First-principles data

aluminum nitride, Ti_Al–Y_Al, charge 0, spin 1/2, about Cs symmetry, nucleus: Al with 4 N at 1.84 to 1.91 Å, 3.22 Å from the atom with the most spin, mean of 2 alike / hybrid DFT (HSE06) / ²⁷Al quadrupolar coupling constant 3.61 MHz / EFG asymmetry parameter η 0.49 / net unpaired spin inside the atomic Voronoi polyhedron 0.004 electrons / p-projected spin magnetization within the atom's PAW sphere 0.001 electrons / d-projected spin magnetization within the atom's PAW sphere 0.001 electrons